Calculated properties

A surface Ta atom (bonded to 4 N, and to N of the adsorbate; 0.5 Å below the adsorbate-free surface's top heavy atom) beside intact adsorbed HfCp(NMe2)3 on clean cubic TaN(100) in a distorted geometry (surface coverage 0.65 nm⁻²) was studied in r2SCAN ΔSCF on r2SCAN+rVV10 geometries (remark: its lab check passed, but had no case like this; the thin slab distorts; the surface is metastable, as it has a lower form; the slab is probably too thin, so it may be 0.4 eV off; a bond of the surface opens), where its core-level Ta 4f7/2 binding-energy shift (relative to the substrate's own line) equals -0.63 eV, its initial-state part of the Ta 4f7/2 shift (relative to the substrate's own line) equals -0.79 eV and its final-state (screening) part of the Ta 4f7/2 shift (relative to the substrate's own line) equals 0.16 eV.